SiO₂(001) (α-cristobalite structure) with a Ni(111) overlayer; r2SCAN+rVV10; equilibrium interfacial distance d0: 1.45 Å
HfMo₂(110) deposited on HfO₂(010) [Pbca]; r2SCAN+rVV10; shortest distance across the interface: 2.08 Å
PbZrO₃(001) (distorted by relaxation) deposited on Mo₂N(001); r2SCAN+rVV10 (remark: this method missed its lab check); bulk-crystal DC dielectric constant of the film material in the thickness direction: 89.1; surface-normal component of the film material's bulk electronic dielectric tensor: 5.72
In_Si substitutional impurity at the NiSi(001)∥Si(001) interface, areal density 1.12 × 10¹⁴ cm⁻²; DFT-HSE06 (remark: an idealized interface; the same calculation in r2SCAN failed its lab check); change in the conduction-band Schottky barrier with dopant segregation (doped − undoped): -0.04 eV